Task: estimate the PBE result for CsCl-type LiAg (Pm-3m) (-1% uniaxial strain along [110]).
Answer: density of states within about 0.2 eV of the Fermi level 0.294 states/eV per atom